First-principles data

According to PBEsol on r²SCAN geometries, K replacing Rh in RhAl in Pm-3m (remark: not checked against measurements; may not be converged with the cell's size) has a defect formation energy of dissolved K, chemical potentials fixed by bulk K and bulk Rh of 6.81 eV.
According to r²SCAN on HSE06 geometries, Sn replacing Hf paired with Ba replacing Hf in monoclinic HfO2 in P21/c (charge -1, spin 1/2, about C1 symmetry, nucleus: O with 1 O at 2.04 Å and 3 Hf at 2.11 to 2.23 Å, with the most spin) (remark: in a test radical the isotropic part was over 25% off the all-electron value) has an isotropic hyperfine interaction with the oxygen-17 nucleus of -103 MHz and a ¹⁷O anisotropic HFCC A_aniso (A∥ = A_iso + 2A_aniso) of -86.1 MHz.
At the r²SCAN+rVV10//rev-vdW-DF2 level, Al(CH3)2/Al-terminated Al3Ta(110) with an Ta precoverage of 17.9 nm⁻² (surface cell area 1.4 nm²) (remark: the same calculation in rev-vdW-DF2 missed its lab check on clean surfaces) shows a formation energy referenced to solid Al and gas-phase CH4 and H2 of -1.75 eV and a change in adsorption energy relative to the clean surface (positive = weaker binding) of -2.47 eV.
According to r²SCAN+rVV10, one NH3 molecule on suspended monolayer 1H-MoS2 with a single-ring hole, three Mo and three S columns in top view removed (chemisorbed) (remark: one such state, which may not be the lowest) has a largest sheet-atom displacement of 0.16 angstrom, a total magnetic moment of 0.00 Bohr magnetons, a max. antiparallel local moment (PAW sphere, absolute value) of 0.48 Bohr magnetons and a m_max in the PAW sphere of 0.48 Bohr magnetons.
According to TASK on r²SCAN geometries, wurtzite-phase CdS (P6_3mc) with an Al concentration of 5.5×10²⁰ cm⁻³ (2.78% of the Cd sites) (without spin-orbit coupling, r2SCAN+rVV10 cell size and shape kept as before doping, periodically spaced neutral dopants) (remark: not checked against measurements) has a relative band velocity at EF (doped/undoped, with the dopant-array band-folding correction) of 0.99, a spectral weight retained by the unfolded band at EF of 98 %, an Al-derived fraction of the band at the Fermi level EF of 0.7 % and a contribution of the replaced host atom to the band at the Fermi surface before doping of 1.5 %.
At the optB86b-vdW on r²SCAN geometries level, Ni replacing Mo in Mo3Si in Pm-3n (remark: not checked against measurements) shows a defect formation energy of dissolved Ni, chemical potentials fixed by bulk Ni and bulk Mo of 1.20 eV.
At the harmonic transition-state theory on RPBE//rev-vdW-DF2 level, the reaction Si3H8* → SiH3SiH2* + SiH3* on Ni/Si-terminated NiSi(111) precovered with 1.3 iPr-amd per nm² (1.54 nm² cell, iPr-amd: N,N'-diisopropylacetamidinate) (remark: the layer rearranges into a higher form than its reference, and a lower one may exist) shows a log10 of the site-normalized backward rate constant in s⁻¹ at unit coverages, 300 °C of -7.8 and a log10 of the reactive sticking probability at 300 °C, assuming no blocking by the layer of -24.3.
At the ωB97M-V/SMD//B3LYP-D4 level, the second intermediate in the aqueous cleavage of the W-O bond of WO2(OH)-OWO2OH (a cluster model of WO3) by acetic acid (3 further explicit waters, etchant at 1 mol/L, a path on which the metal first binds the new group; at this point: with the bond whole and a new group other than water on the metal) shows a W–O(leaving group) Wiberg bond index of 0.23.
At the ωB97M-V//ωB97X-D3(BJ) level, gas-phase ligand exchange between ReF6 and SiCl4 to form ReClF5 and SiCl3F (remark: not checked against measurements; strong spin-orbit coupling is left out) shows a Δ‡H at 298 K (doublet PES, referenced to separated reactants) of 119.4 kJ mol⁻¹.
According to optB88-vdW//rev-vdW-DF2, Al(Me-amd)(C2H5)2 adsorbed on Al/Cu-terminated θ-CuAl2(101) (Me-amd: N,N'-dimethylacetamidinate) (remark: the same calculation in rev-vdW-DF2 missed its lab check) has an adsorption energy, with more negative values meaning stronger binding of -1.58 eV and a formation energy (reference phases: Al(s), CH4(g), NH3(g), H2(g)) of 4.23 eV.
According to RPBE on r²SCAN geometries, the recoil ejection of H from the surface of Si(110), with one H on each top Si atom, then modified (added HF: 0.8 per nm²) (kick along the outward normal to the H atom, which has 1 H-Si bond to the surface and lies 1.14 Å below the highest atom, 1.25 nm² cell at 0 K) (remark: the same calculation in r2SCAN missed its lab check on differences between elements' cohesive energies) has an energy to remove a neutral H atom to infinity without relaxation of 3.51 eV.
According to harmonic transition-state theory on rev-vdW-DF2, the reaction Hf(CH3)2Cp2* → Hf(cyclo[CCHCHCHCH])(CH3)2(Cp)* + H* on Si-terminated HfSi(210) (axes b < c < a) (remark: this method missed its lab check on barriers) has a log10 k_fwd (s⁻¹) at 200 °C of 4.0, a log10 k_fwd (s⁻¹) at 300 °C of 5.6, a log10 k_fwd (s⁻¹) at 400 °C of 6.7 and a common logarithm of the reaction probability per molecule striking the surface from the gas at 300 °C of -1.8.
According to r²SCAN, an O atom (bonded to 1 Ga and 3 Zn; 3.39 Å from the defect) at an O vacancy (charge +2; the missing O was bonded to 2 Ga and 2 Zn; nearest metals Ga at 2.1 Å, Ga at 2.3 Å, Zn at 2.4 Å, Zn at 2.7 Å and Ga at 3.6 Å) in amorphous Ga-Zn oxide (Ga:Zn = 2:1) (remark: such values missed their lab check; a learned potential made the glass; the sign means little, as η is near 1) has a C_Q(¹⁷O) of 2.31 MHz and an electric-field-gradient (EFG) asymmetry η of 0.99.
According to HSE06-D3(BJ)//r²SCAN+rVV10 with a ωB97M-V cluster correction, the etch step (*O)3SiF + HF(g) + H2O(g) → (*O)2SiF2 + *OH + H2O(g) (HF breaking the Si-O back bond, with H2O as the proton's relay) on amorphous SiO2 with 4.1 F per nm² (at the Si that starts bonded to F at 1.56, O at 1.61, O at 1.62 and O at 1.64 Å, whose 1.64 Å bond breaks, 1.45 nm² cell) (remark: r2SCAN+rVV10 missed its lab check on barriers; one patch of a glass that a learned potential made; one site of one small amorphous model; the surface is metastable, as it has a lower form) has an activation energy Ea with respect to the adsorbed reactant state of 0.95 eV, a saddle-point energy relative to the separated-reactant asymptote of 0.01 eV and an activation energy of the reverse reaction starting from the adsorbed products of 1.76 eV.
According to optB88-vdW//rev-vdW-DF2, the reaction CCO* → CO* + C* on Rh(100) (remark: not checked against measurements) has a reaction energy for separately adsorbed reactants and products of -1.02 eV.
At the r²SCAN level, an O atom (neighbours Ga at 1.87 Å (which has 4 O), Zn at 1.96 Å (4 O), Zn at 2.02 Å (3 O), Zn at 2.26 Å (4 O); 2.62 Å from the defect) at an O vacancy (charge 0; the missing O was bonded to 1 Ga and 2 Zn; nearest metals Ga at 1.5 Å, Zn at 1.5 Å, Zn at 1.8 Å, Ga at 3.1 Å and Zn at 3.2 Å) in amorphous Ga-Zn oxide (Ga:Zn = 1:5) (remark: such values missed their lab check; a learned potential made the glass) shows a C_Q(¹⁷O) of 3.26 MHz and an electric-field-gradient (EFG) asymmetry η of 0.20.